Computed values

SrCoC (P21/c) was studied in DFT-r2SCAN, where its Bader partial charge averaged over Sr sites equals 1.29 e, its Bader partial charge averaged over Co sites equals -0.01 e and its Bader partial charge averaged over C sites equals -1.28 e.